{"formula": "bare Cu(111)", "case": "Ru atom (bonded to 5 C, and to 2 Cu of the surface) of intact adsorbed tricarbonyl(1,3-cyclohexadiene)ruthenium, coverage 1.14 per nm²", "xc": "r²SCAN+rVV10", "remark": "partly dissociated, with a bond stretched by over 18%; at best metastable, as a reacted form is lower", "distance from Ru to its nearest bonded C neighbour [Å]": 1.87, "longest Ru–C bond length [Å]": 2.50, "shortest adsorbate–surface Ru–Cu distance [Å]": 2.55, "d_max(Ru–Cu) to the surface [Å]": 2.57, "height z (z = 0 at the top heavy atom of the adsorbate-free surface) [Å]": 2.1}